Calculated properties

## hydroxylated (001) surface of monoclinic HfO₂ with 7.6 bridging OH groups per nm², Cl atom (in Cl2Hf; bonded to Hf) of the adsorbed product of the step O-H* + O-HfCl3* → (O)2HfCl2* + HCl (earlier: HfCl4 binds at O-H and loses Cl as HCl), surface coverage 0.95 nm⁻²
PBEsol ΔSCF on r²SCAN+rVV10 geometries results
remark: its lab check passed, but had no case like this; the product may have lower forms
Cl 2p3/2 BE (vs. E_vac of the adsorbate-free surface, one-point calibration to experiment): 203.71 eV